First-principles data

monoclinic Sb2OF8 in P2/c by r2SCAN+rVV10 shifted to the HSE06 gap => n∞ 1.54, electronic dielectric constant 2.38, refractive index at a wavelength of 589 nm 1.56, optical anisotropy Δn in the long-wavelength limit 0.043, optical birefringence at 589 nm 0.048, V-number 48
tetragonal BaY2F8 in I-42m by r2SCAN shifted to the HSE06 gap => n∞ 1.46, electronic dielectric constant 2.12, refractive index at a wavelength of 589 nm 1.46, optical anisotropy Δn in the long-wavelength limit 0.000, optical birefringence at 589 nm 0.000, V-number 91 [lab value: BaY2F8 (monoclinic, C2/m): refractive index 1.51 (at 1000 nm, average over directions)]
Ba2Sr2BiSbO in I4mm by r2SCAN+rVV10 shifted to the HSE06 gap => n∞ 2.84, electronic dielectric constant 8.07, refractive index at a wavelength of 589 nm 3.24, optical anisotropy Δn in the long-wavelength limit 0.174, optical birefringence at 589 nm 0.056, energy at which direct absorption first reaches 1 per micrometre 1.03 eV
orthorhombic NH4Sn(HPO4)F in Pnma by r2SCAN+rVV10 shifted to the HSE06 gap => n∞ 1.75, electronic dielectric constant 3.06, refractive index at a wavelength of 589 nm 1.79, optical anisotropy Δn in the long-wavelength limit 0.135, optical birefringence at 589 nm 0.185, V-number 22
tetragonal YAgF4 in I4_1/amd by r2SCAN shifted to the HSE06 gap => n∞ 1.58, electronic dielectric constant 2.49, refractive index at a wavelength of 589 nm 1.59, optical anisotropy Δn in the long-wavelength limit 0.001, optical birefringence at 589 nm 0.001, V-number 74
tetragonal NaPbBrF2 in P4mm by r2SCAN shifted to the HSE06 gap => n∞ 1.78, electronic dielectric constant 3.18, refractive index at a wavelength of 589 nm 1.83, optical anisotropy Δn in the long-wavelength limit 0.101, optical birefringence at 589 nm 0.118, V-number 25
monoclinic K2CrF5 in C2/c by r2SCAN+U shifted to the HSE06 gap => n∞ 1.45, electronic dielectric constant 2.11, refractive index at a wavelength of 589 nm 1.46, optical anisotropy Δn in the long-wavelength limit 0.019, optical birefringence at 589 nm 0.020, V-number 78
monoclinic Na6ZnSi2 in C2/m by r2SCAN shifted to the HSE06 gap => n∞ 3.79, electronic dielectric constant 14.3, refractive index at a wavelength of 589 nm 2.96, optical anisotropy Δn in the long-wavelength limit 1.161, optical birefringence at 589 nm 0.256, energy at which direct absorption first reaches 1 per micrometre 0.91 eV